compound  space group  functional  ρλ product [10⁻¹⁶ Ω m²]  best-axis ρλ product [10⁻¹⁶ Ω m²]  worst-axis ρλ product [10⁻¹⁶ Ω m²]  transport spin polarisation P_t (negative for minority spin) [%]
Ta10Ga5GeC2  Amm2  r2SCAN  28.2  21.1  34.7  0.00
Al1 Mo4 Tc3 W6  P4/mmm  PBEsol  14.2  11.2  30.7  0.00